## SnNi3Te4 [R-3m, No. 166]
r2SCAN+rVV10 results
E_f: -0.15 eV/atom

## MoTiZn2N4 [Pm, No. 6]
r2SCAN results
E_f: -0.66 eV/atom

## ordered PdSe0.5S0.5 [P42/m, No. 84]
r2SCAN+rVV10 results
E_f: -0.42 eV/atom

## ZnWN2 [R3m]
r2SCAN results
E_f: -0.43 eV/atom